DFT results

Al2CS [P-4m2], phosphorus on the carbon site (P_{C}), 1 in 8 | r2SCAN (remark: doubtful) | substitution energy E_sub: -0.52 eV
La4Au3Ag [Pm], Ba substituting for La (site 4 of 4), 1 in 16 | HSE06 | substitution energy E_sub: 0.62 eV
Ga5AlNP5 [Pm], Zn substituting for Ga (site 4 of 5), 1 in 10 | r2SCAN | substitution energy E_sub: 1.10 eV
cesium thorium iodide Cs2ThI6 [P-3m1], bromine on the iodine site (Br_{I}), 1 in 18 | r2SCAN+rVV10+SOC (remark: doubtful: it includes the strain energy of another functional's geometry) | substitution energy E_sub: -0.54 eV
intermetallic Ru2CoCu2Al5 [P4mm], nickel on the cobalt site (Ni_{Co}), 1 in 4 | MS-PBEl (remark: doubtful: it includes the strain energy of another functional's geometry) | substitution energy E_sub: -0.24 eV
AgIn2AsS2 [I-4m2], selenium on the arsenic site (Se_{As}), 1 in 5 | r2SCAN | substitution energy E_sub: 0.08 eV
Ga3Al4N7 [C2/m], Ge substituting for Al (site 2 of 2), 1 in 16 | LDA (remark: doubtful: it includes the strain energy of another functional's geometry) | substitution energy E_sub: 4.70 eV
Zn2GeO4 [I41/amd], boron on the germanium site (B_{Ge}), 1 in 4 | PBEsol | substitution energy E_sub: 1.37 eV
rock-salt MgSe [Fm-3m], sulfur on the selenium site (S_{Se}), 1 in 27 | r2SCAN | substitution energy E_sub: -0.37 eV
hafnium chromium silicide Hf2CrSi2 [P4/mbm], tungsten on the chromium site (W_{Cr}), 1 in 6 | PBEsol | substitution energy E_sub: -0.33 eV
intermetallic TiPd4Al3 [R-3m], germanium on the aluminum site (Ge_{Al}) (site 1 of 2), 1 in 12 | AM05 (remark: doubtful: it includes the strain energy of another functional's geometry) | substitution energy E_sub: 1.33 eV
intermetallic Ca2Mg3Ga [R-3m], zinc on the gallium site (Zn_{Ga}), 1 in 4 | HSE06 | substitution energy E_sub: 0.33 eV